First-principles data

Task: estimate the r2SCAN result for intermetallic Nb4W5 (#139).
Answer: ratio of the second-greatest to the greatest of the three principal plasma energies 0.86, share of sunlight that a flat surface absorbs 34 %, transmittance of daylight through a film 200 nm thick 0.00 %, plasmonic quality −ε1/ε2 at 555 nm 0.07, reflectance at 555 nm 56 % and contrast of the reflectance between polarisations at 555 nm 0 points

Task: estimate the r2SCAN result for the (001) surface plane of scheelite-type hafnium(IV) silicate.
Answer: surface energy 1.19 J/m²

Task: estimate the HSE06 result for Ba3SiO5 (I4/mcm).
Answer: electronic permittivity 3.38

Q: What does r2SCAN give for pyroxene-type BiGaO3?
A: The electronic permittivity by r2SCAN is 4.81.

Task: estimate the r2SCAN result for Ti5FeSb2 (I4/mcm) (remark: the magnetic order is undecided).
Answer: magnetic moment 0.31 μB per atom

Q: What does r²SCAN's bands fitted to HSE06's (with spin-orbit coupling) give for SrCa(O2)2 (#5) (temperature: 600, bands: hse06, doping: 19)?
A: The band gap of the bands used, in HSE06 with spin-orbit coupling, negative for an overlap is 5.12 eV.

Task: estimate the r²SCAN+rVV10 result for the (010) surface plane of HgZn3Se4 (mercury zinc selenide) (#31).
Answer: ionization energy 5.82 eV

Task: estimate the r²SCAN+rVV10 result for the (100) surface plane of Ag2HgGeTeSe3 (#1).
Answer: surface energy 0.35 J/m²

Task: estimate the HSE06 result for KVO2(TeO4)·H2O (#14).
Answer: calculated band gap 4.20 eV

Task: estimate the PBEsol result for β-Ge3N4 (P63/m).
Answer: volume 12.4 Å³ per atom

Task: estimate the r2SCAN result for the (110) surface of Ti4ZnBi2 (I4/mcm).
Answer: work function 4.67 eV

Q: What does r2SCAN give for MgCu2-type ZrFe2?
A: The magnetic moment is 1.19 μB per atom.
In experiments on it, the saturation moment per atom is 1.04 μB (cubic Laves, polycrystal, 4.2 K, saturation magnetization).